1. H-terminated Ge(111) (one H per surface Ge atom), etch step (*Ge)3GeH + HCl(g) → (*Ge)3GeCl + H2(g) (HCl replacing H), 1.25 nm² cell: r2SCAN+rVV10 (remark: its k-points omit Γ, so the gap may be too wide) lowest unoccupied level of the slab (after the step, with any gaseous product gone, relative to vacuum) -3.50 eV
2. H-covered Si(001)-2×1, reaction Ga(CH3)3(g) + H* → Ga(CH3)2* + CH4(g) (exchange with a surface group; the two bonds swap partners) at a surface Si atom, 2.36 nm² cell: HSE06-D3(BJ)//r2SCAN+rVV10 (remark: its k-points omit Γ, so the gap may be too wide) lowest unoccupied level of the slab (after the step, with any gaseous product gone, relative to vacuum) -3.09 eV